Cu2S4SnZn (I-42m), substitutional Hf impurity at the Cu site (HfCu), on 1 of 10 sublattice sites / HSE06 hybrid DFT / theoretical gap between filled and empty levels: 0.000 eV
As4Bi2Po6Se3 (C2/m) / r2SCAN+D3(BJ) / theoretical band gap: 0.22 eV
Al4As3InP2 (Imm2), substitutional Cd impurity at the Al site (CdAl) (site 1 of 4), on 1 of 12 sublattice sites / r2SCAN meta-GGA / substitution energy: 1.78 eV
As2Cs2Ge (Ibam), neutral Ge antisite on the As site (GeAs), cell size N_atoms = 30 / HISS / theoretical widest gap near the Fermi level: 1.160 eV / theoretical gap between filled and empty levels: 1.160 eV / net spin moment of the cell: 1 μB / largest spin moment on one atom: 0.307 μB
CdHgS3Zn (P1), neutral S vacancy (VS) (site 2 of 4), 24 atoms per supercell, pure elements as reference / rev-vdW-DF2 / formation energy: 1.28 eV
Au2Cs3KP2 (Pm), neutral interstitial F (F_i), 32 atoms per supercell, pure elements as reference / r2SCAN+D4 / formation energy: -4.23 eV
HfTiV2Ge2 (I4mm), Nb substituting for Ti, 1 in 5 / r2SCAN meta-GGA / density of states within about 0.4 eV of the Fermi level: 0.503 states/eV per atom
ordered Ga0.25Al0.75N (P-4m2), substitutional Zn impurity at the Al site (ZnAl) (site 2 of 2), on 1 of 24 sublattice sites / DFT (PBEsol) / net spin moment of the cell: 0.999 μB / largest spin moment on one atom: 0.125 μB
TiZn3, (0001) film, about 8 Å thick, with Pt for the outermost Zn / HSE06 hybrid DFT / work function: 4.77 eV
Ag3Cu3Sc4 (Amm2) / HSE06 hybrid DFT / density of states within about 0.4 eV of the Fermi level: 0.480 states/eV per atom / energy of mixing from Sc2Ag3 and Sc2Cu3 in the I4/mmm structure: 21.61 meV/atom
Mo5TaTiW (P4_2/mmc) / LAK (remark: doubtful: it includes the strain energy of another functional's geometry) / energy of mixing from TaW2Mo5 and TaTi2Mo5 in the P42/mmc structure: -36.51 meV/atom
Co2Si2Zr (I4/mmm), substitutional Mg impurity at the Co site (MgCo), on 1 of 10 sublattice sites / BLYP (remark: doubtful: it includes the strain energy of another functional's geometry) / substitution energy: 1.72 eV